{"formula": "Ba₄InN₂", "sg": "C2/m", "xc": "r²SCAN+rVV10", "bulk modulus [GPa]": 24}
{"formula": "La₅CeTaN₈", "sg": "Immm", "xc": "r²SCAN", "magnetization M [μB/atom]": 0.00}
{"formula": "Th3ON2Te2", "sg": "P-4m2", "xc": "the study of doping limits (r²SCAN+rVV10, against HSE06's band edges)", "lowest Fermi level attainable by p-type doping, referenced to the VBM [eV]": 0.25, "n-type doping limit below the conduction band minimum [eV]": -0.37}
{"formula": "MgVO₂", "sg": "R-3m", "case": "neutral vacancy on the vanadium sublattice", "xc": "r²SCAN+U", "change in net spin moment caused by a single vacancy [μB]": 1}